Calculated properties

According to DD-RSH-CAM with spin-orbit coupling, ZnInPS (I212121) has a calculated excess of the least direct gap over the band gap by DD-RSH-CAM of 0.00 eV.